Computed values

Task: estimate the GGA-PBE result for CaCrO₂ [P2/c].
Answer: magnetization M 0.00 μB/atom

Q: What does r²SCAN give for barium vanadium sulfide (BaVS₃) [P2₁/c]?
A: The magnetization M is 0.20 μB/atom.

Q: What does r2SCAN+rVV10 give for Sr2SnTe3 [I4/mmm]?
A: The magnetization M is 0.00 μB/atom.

Task: estimate the r2SCAN+U+rVV10 result for cobalt oxyhydroxide (CoO(OH)) [P2₁/c].
Answer: magnetization M 0.00 μB/atom